[r2SCAN+SOC] Na₂Au intermetallic (#140), (101) surface plane, 4.3 Å thin film: density of states within about 0.2 eV of the Fermi level = 0.278 states/eV per atom
[DFT-PBEsol] Na₃SI (#221) (remark: doubtful: it includes the strain energy of another functional's geometry): formation energy = -1.18 eV per atom
[DFT-PBEsol] HfSiC₂ (#160) (remark: doubtful): mean electronic relative permittivity = 12.32, long-wavelength refractive index (mean over directions) = 3.510
[GFN1-xTB (tight binding)] HfGeSi₄N₈ (#6) (remark: doubtful): mean electron effective mass = 7.44 electron masses
[DFT-PBEsol] Cd₄SSeTe₂ (#160), (112̄0) surface plane, 8.8 Å thin film: theoretical band gap = 1.37 eV
[DFT-r2SCAN] Mn₃Sn intermetallic (#194), (0001) surface plane, 4.2 Å thin film: work function = 4.24 eV
[MACE-MPA-0+D3(BJ) (machine-learned potential)] zirconium tin sulfide (ZrSnS₄) (#10), freestanding sheet, layer count 1: cleavage energy = 0.45 J/m²
[BLYP] LuIn3 (Pm-3m) (remark: doubtful: it includes the strain energy of another functional's geometry): formation energy = -0.14 eV per atom
[HSE06@PBE] hexagonal La₂O₃ (#164), (0001) surface plane, 18.1 Å thin film: electron affinity = 0.97 eV [lab value: La2O3 (P-3m1): electron affinity 1.9 eV]
[DFT-r2SCAN] L11 NiCu (#166), (112̄0) surface plane, 6.2 Å thin film: density of states within about 0.2 eV of the Fermi level = 0.815 states/eV per atom, spin polarisation near the Fermi level = -70.02 %, largest spin moment on one atom = 0.806 μB
[DFT-PBEsol] CuPt-ordered In2AsSb (R3m), Zn substituting for In (next to 3 As and 1 Sb), 1 in 14: substitution energy = 0.38 eV
[DFT-PBE] ScInN2 (R-3m), neutral N vacancy, 28-atom cell (remark: doubtful): net spin moment of the cell = 0.069 μB, largest spin moment on one atom = 0.004 μB
[HSE06@PBE] hafnium zirconium selenide (HfZr₂Se₆) (#148), freestanding sheet, thickness of 3 layers: ionization potential = 6.02 eV
[DFT-PBE] Re₃Co intermetallic (#194), (101̄0) surface plane, 4.6 Å thin film (remark: doubtful: it includes the strain energy of another functional's geometry): surface energy = 3.17 J/m²
[DFT-r2SCAN] Hf₂Ti₃CN₄ (#166), neutral Ti vacancy (site 2 of 2), 40-atom simulation cell, with respect to the elemental phases: formation energy = 3.53 eV
[PBE0] AlGaZnO4 (Imma): theoretical widest gap near the Fermi level = 5.841 eV, theoretical gap between filled and empty levels = 5.841 eV